Simulation summary

At the SG4 level, the (100) surface of SrLa5Au6 (space group Cmmm) (7.9 Å film) shows a D(E) averaged from about 0.2 eV below to about 0.2 eV above EF of 0.843 states/eV per atom.
At the DFT-LDA level, a (110) thin film of AuMgSr2 (about 8 Å thick, orientation given in the ordered crystal's axes, with platinum in place of the outermost gold) (remark: doubtful) shows a D(E) averaged from about 0.2 eV below to about 0.2 eV above EF of 0.713 states/eV per atom.
According to HSE, trigonal Ga2Mn2Si (0001) (space group P-3m1, #164) (10.0 Å thin film) has a D(E) averaged from about 0.2 eV below to about 0.2 eV above EF of 0.388 states/eV per atom, a spin polarisation near the Fermi level of -18.73 % and a largest on-site spin moment of 3.901 μ_B.
According to MS-B86bl, hexagonal Al2C (space group P63/mmc, #194) has a D(E) averaged from about 0.2 eV below to about 0.2 eV above EF of 0.055 states/eV per atom.
At the r2SCAN-L level, monoclinic NiPdCo (space group C2/m, #12) shows a D(E) averaged from about 0.2 eV below to about 0.2 eV above EF of 0.909 states/eV per atom, a spin polarisation near the Fermi level of -70.54 % and a largest on-site spin moment of 1.911 μ_B.
At the HSE12s level, trigonal Fe5Si (space group P-3m1, #164) shows a D(E) averaged from about 0.2 eV below to about 0.2 eV above EF of 0.173 states/eV per atom, a spin polarisation near the Fermi level of 19.60 % and a largest on-site spin moment of 3.065 μ_B.
According to r²SCAN, the (100) surface of Mn4CuO8 (space group C2/m) (11.3 Å film) has a D(E) averaged from about 0.2 eV below to about 0.2 eV above EF of 0.249 states/eV per atom, a spin polarisation near the Fermi level of 50.50 % and a largest on-site spin moment of 4.045 μ_B.
At the HSE level, tetragonal Pt2LaB2C (100) (space group I4/mmm, #139) (5.8 Å thin film) shows a D(E) averaged from about 0.2 eV below to about 0.2 eV above EF of 0.433 states/eV per atom.
According to vdW-DF-C09, the (0001) surface of TiZn3 (space group P63/mmc) (8.5 Å film) has a D(E) averaged from about 0.2 eV below to about 0.2 eV above EF of 0.861 states/eV per atom.
According to r²SCAN, cubic CuIrHfSc (110) (space group F-43m, #216) (6.8 Å thin film) has a D(E) averaged from about 0.2 eV below to about 0.2 eV above EF of 0.591 states/eV per atom.
According to DFT-LDA, hexagonal SnIn (11-20) (space group P-6m2, #187) (14.6 Å thin film) has a D(E) averaged from about 0.2 eV below to about 0.2 eV above EF of 0.532 states/eV per atom.
At the r²SCAN level, trigonal AgIr2Mg6 (space group P-3m1, #164) shows a D(E) averaged from about 0.2 eV below to about 0.2 eV above EF of 0.406 states/eV per atom.
At the r2SCAN+D3(BJ)-ATM level, tetragonal GaPd2Y2 (space group P4/mbm, #127) (remark: doubtful) shows a D(E) averaged from about 0.2 eV below to about 0.2 eV above EF of 0.456 states/eV per atom.
According to HSE03, orthorhombic CuAuBa2 (010) (space group Amm2, #38) (9.1 Å thin film) (remark: doubtful) has a D(E) averaged from about 0.2 eV below to about 0.2 eV above EF of 0.785 states/eV per atom.
According to r²SCAN, a (001) thin film of IrBaAs2 (about 11 Å thick, orientation given in the ordered crystal's axes, with ruthenium in place of the outermost iridium) has a D(E) averaged from about 0.2 eV below to about 0.2 eV above EF of 0.408 states/eV per atom.
At the LDA+SOC level, FePd3Cu (space group Cmcm) shows a D(E) averaged from about 0.2 eV below to about 0.2 eV above EF of 0.635 states/eV per atom, a largest on-site spin moment of 3.100 μ_B and a largest absolute orbital contribution to an atom's magnetic moment of 0.077 μ_B.
According to PBEsol+SOC, hexagonal ZnNiCe (space group P-62m, #189) has a D(E) averaged from about 0.2 eV below to about 0.2 eV above EF of 1.546 states/eV per atom.
According to r²SCAN, the (001) surface of TaRhSi (space group Pnma) (10.9 Å film) has a D(E) averaged from about 0.2 eV below to about 0.2 eV above EF of 0.571 states/eV per atom.
According to GGA-PBEsol, the (10-10) surface of Mn6Ge2P (space group P-62m) (16.4 Å film) has a D(E) averaged from about 0.2 eV below to about 0.2 eV above EF of 0.911 states/eV per atom, a spin polarisation near the Fermi level of 28.24 % and a largest on-site spin moment of 2.838 μ_B.
According to GGA-PBEsol, tetragonal Zn2Co5Mn (100) (space group I4/mmm, #139) (10.0 Å thin film) has a D(E) averaged from about 0.2 eV below to about 0.2 eV above EF of 1.150 states/eV per atom, a spin polarisation near the Fermi level of -34.09 % and a largest on-site spin moment of 3.180 μ_B.
At the r2SCAN+D3(BJ)-ATM level, tetragonal ordered Ta0.375Nb0.625 (110) (space group P4/mmm, #123) (4.6 Å thin film) shows a D(E) averaged from about 0.2 eV below to about 0.2 eV above EF of 1.024 states/eV per atom.
According to AM05, orthorhombic Al2AgMgSr (010) (space group Imm2, #44) (9.0 Å thin film) (remark: doubtful) has a D(E) averaged from about 0.2 eV below to about 0.2 eV above EF of 0.583 states/eV per atom.
According to GGA-PBEsol, tetragonal Ag4BaAs2 (001) (space group P42/mnm, #136) (10.7 Å thin film) has a D(E) averaged from about 0.2 eV below to about 0.2 eV above EF of 0.230 states/eV per atom.
At the HSEsol level, the (001) surface of Ti5C4O (space group Immm) (7.6 Å film) shows a D(E) averaged from about 0.2 eV below to about 0.2 eV above EF of 0.162 states/eV per atom.